{"formula": "SiO2", "sg": "P1", "case": "Be(Si) center (site 2 of 4), 1 in 8", "xc": "DD-RSH-CAM", "remark": "doubtful", "theoretical largest energy gap near the Fermi level [eV]": 6.148, "expt.": "undoped SiO2 (quartz, P3121): band gap = 9.0 eV (approximate)"}
{"formula": "SrV2P4O14", "sg": "P-1", "xc": "HSE06", "remark": "doubtful", "theoretical largest energy gap near the Fermi level [eV]": 3.146}